First-principles data

A15 Mo3Ga
functional: r²SCAN
phonon-limited resistivity at 300 K along the most conductive direction (r2SCAN, with any spin-orbit correction): 25.57 μΩ cm

rock-salt ScSe in Fm-3m, spin-orbit: if heavy
functional: r²SCAN
phonon-limited resistivity at 300 K along the most conductive direction (r2SCAN, with any spin-orbit correction): 55.80 μΩ cm
ρ_max/ρ_min over directions (r2SCAN, SOC-corrected where applicable): 1.00
phonon-limited resistivity at 77 K from the Ziman formula (r2SCAN, including any spin-orbit correction): 11.58 μΩ cm
temperature coefficient of the phonon-limited resistivity at 300 K (r2SCAN, with any spin-orbit correction): 0.345 % per K
Drude relaxation time at 300 K (r2SCAN, with any spin-orbit correction): 2.4 fs
unscreened free-carrier plasma energy (r2SCAN meta-GGA, any SOC correction included): 6.01 eV

monoclinic Ca2RuGe2 in #12
functional: r²SCAN
phonon-limited resistivity at 300 K along the most conductive direction (r2SCAN, with any spin-orbit correction): 40.65 μΩ cm

orthorhombic Zr3RhN in #63
functional: r²SCAN
phonon-limited resistivity at 300 K along the most conductive direction (r2SCAN, with any spin-orbit correction): 31.48 μΩ cm

La4Mg3Rh2 in P2/m
functional: r²SCAN
phonon-limited resistivity at 300 K along the most conductive direction (r2SCAN, with any spin-orbit correction): 61.83 μΩ cm

monoclinic Sc6GeS3 in #12, spin-orbit: if heavy
functional: r²SCAN
phonon-limited resistivity at 300 K along the most conductive direction (r2SCAN, with any spin-orbit correction): 38.12 μΩ cm
ρ_max/ρ_min over directions (r2SCAN, SOC-corrected where applicable): 1.48
phonon-limited resistivity at 77 K from the Ziman formula (r2SCAN, including any spin-orbit correction): 5.44 μΩ cm
temperature coefficient of the phonon-limited resistivity at 300 K (r2SCAN, with any spin-orbit correction): 0.380 % per K
Drude relaxation time at 300 K (r2SCAN, with any spin-orbit correction): 13.7 fs
unscreened plasma frequency ω_p from the r²SCAN functional: 2.86 eV

cubic ZrCu2Zn in #225
functional: r²SCAN
phonon-limited resistivity at 300 K along the most conductive direction (r2SCAN, with any spin-orbit correction): 20.60 μΩ cm

α-Ti3SiC2
functional: r²SCAN
phonon-limited resistivity at 300 K along the most conductive direction (r2SCAN, with any spin-orbit correction): 17.21 μΩ cm

TiGaAl2 in P4/mmm, spin-orbit: if heavy
functional: r²SCAN
phonon-limited resistivity at 300 K along the most conductive direction (r2SCAN, with any spin-orbit correction): 13.49 μΩ cm
ρ_max/ρ_min over directions (r2SCAN, SOC-corrected where applicable): 1.06
phonon-limited resistivity at 77 K from the Ziman formula (r2SCAN, including any spin-orbit correction): 1.46 μΩ cm
temperature coefficient of the phonon-limited resistivity at 300 K (r2SCAN, with any spin-orbit correction): 0.390 % per K
Drude relaxation time at 300 K (r2SCAN, with any spin-orbit correction): 9.5 fs
unscreened free-carrier plasma energy (r2SCAN meta-GGA, any SOC correction included): 6.05 eV

cubic Ti4CN3 in #221, spin-orbit: if heavy
functional: r²SCAN
phonon-limited resistivity at 300 K along the most conductive direction (r2SCAN, with any spin-orbit correction): 17.27 μΩ cm
ρ_max/ρ_min over directions (r2SCAN, SOC-corrected where applicable): 1.00
phonon-limited resistivity at 77 K from the Ziman formula (r2SCAN, including any spin-orbit correction): 1.17 μΩ cm
temperature coefficient of the phonon-limited resistivity at 300 K (r2SCAN, with any spin-orbit correction): 0.452 % per K
Drude relaxation time at 300 K (r2SCAN, with any spin-orbit correction): 6.6 fs
unscreened free-carrier plasma energy (r2SCAN meta-GGA, any SOC correction included): 6.54 eV

tetragonal NiAl2 in #139
functional: r²SCAN
phonon-limited resistivity at 300 K along the most conductive direction (r2SCAN, with any spin-orbit correction): 6.56 μΩ cm

CaLaCu4 in Immm
functional: r²SCAN
phonon-limited resistivity at 300 K along the most conductive direction (r2SCAN, with any spin-orbit correction): 21.05 μΩ cm